{"formula": "rubidium sodium zinc oxide (RbNaZnO2)", "sg": "#15", "xc": "HSE06", "average Rb-site bond length (10 nearest neighbors) [angstrom]": 3.080}
{"formula": "Mn6GaSn2Si3", "sg": "Cmmm", "xc": "TM", "calculated E_gap [eV]": 0.0}
{"formula": "SrZnTeO5", "sg": "#15", "xc": "PBEsol", "calculated E_gap [eV]": 1.8}
{"formula": "tungsten titanium molybdenum telluride (W2TiMoTe8)", "sg": "#187", "case": "-1.5% uniaxial strain parallel to [11-20]", "xc": "r²SCAN+rVV10", "length of lattice vector c [angstrom]": 28.33, "theoretical density [g/cm^3]": 8.159, "mean distance to the closest neighbouring atom [angstrom]": 2.726, "distance from tellurium to the closest atom in its first coordination shell [angstrom]": 2.721, "maximum first-shell bond length around tellurium [angstrom]": 2.753, "mean ε_trans [%]": 0.337}
{"formula": "MgZn2SeTe2", "sg": "P3m1", "case": "+2.4% uniaxial strain along [0001]", "xc": "revTPSS", "strain energy per atom [meV atom⁻¹]": 2.843, "uniaxial tensile stress (negative in compression) [GPa]": 1.693}
{"formula": "TlBr2I", "sg": "#12", "xc": "rVV10", "remark": "without LO-TO splitting", "maximum zone-center phonon frequency (no LO-TO splitting) [cm^-1]": 153}
{"formula": "MgCu2Ga", "sg": "P4/mmm", "xc": "AM05", "remark": "without LO-TO splitting", "maximum zone-center phonon frequency (no LO-TO splitting) [cm^-1]": 305}
{"formula": "scandium yttrium aluminum nitride (Sc3Y2Al2N7)", "sg": "#166", "xc": "optB88-vdW", "remark": "doubtful: it includes the strain energy of another functional's geometry", "formation energy from the elements [eV atom⁻¹]": -1.8}
{"formula": "barium gold germanide (BaAuGe)", "sg": "#187", "xc": "HSE06", "frequency of the lowest Γ-point optical mode (negative values denote imaginary frequencies) [cm^-1]": 69.97}
{"formula": "LiAgPb2I6", "sg": "R3", "case": "at 8 GPa", "xc": "HSE06", "calculated E_gap [eV]": 3.1}
{"formula": "cesium iodide (CsI2)", "sg": "#12", "xc": "AM05", "calculated Eg (direct) [eV]": 1.730}
{"formula": "Na2H2S", "sg": "#15", "xc": "PBEsol", "frequency of the lowest Γ-point optical mode (negative values denote imaginary frequencies) [cm^-1]": 86.89, "one-third of the trace of the high-frequency dielectric tensor": 3.733, "orientationally averaged refractive index in the long-wavelength limit": 1.932}
{"formula": "lithium aluminum fluoride (Li2AlF5)", "sg": "#123", "xc": "HSE06+BSE", "lowest direct exciton binding energy [eV]": 2.114, "energy of the first bright exciton [eV]": 6.638, "index of refraction at 589 nm (excitons included)": 1.415}
{"formula": "Ca2SeH2", "sg": "#139", "case": "keeping the Sr2SeH2 lattice", "xc": "HSE06", "remark": "without LO-TO splitting", "maximum zone-center phonon frequency (no LO-TO splitting) [cm^-1]": 898}
{"formula": "antifluorite Mg2C", "case": "+2.25% biaxial strain parallel to (110)", "xc": "r2SCAN", "frequency of the lowest Γ-point optical mode (negative values denote imaginary frequencies) [cm^-1]": 351.2, "one-third of the trace of the high-frequency dielectric tensor": 8.054, "orientationally averaged refractive index in the long-wavelength limit": 2.838}
{"formula": "wurtzite ZnTe", "sg": "#186", "xc": "r2SCAN", "ε(0)": 10, "expt.": "ZnTe (zincblende, F-43m): static permittivity 10.4"}